DFT results

AlScO$_3$ [R-3, rhombohedral], (11-20)-oriented surface, 5.0 Å thick; DFT-r2SCAN; mean nearest-neighbour distance: 1.864 Å; geometric slab thickness excluding atomic radii: 4.232 Å; shortest interatomic distance: 1.777 Å